orthorhombic silica (C222, no. 21) | DFT-r2SCAN | energy separation ΔE to the next valence band: 0.00 eV